Within MACE-MPA-0 (machine-learned potential), Ti2V2Si3Pd (Pm) (-1% uniaxial strain along [001]) is found to have a volume of 14.6 Å3/atom.
RhAl (P$\bar{6}$m2) was studied in SevenNet-l3i5 (machine-learned potential), where its volume equals 14.5 Å3/atom.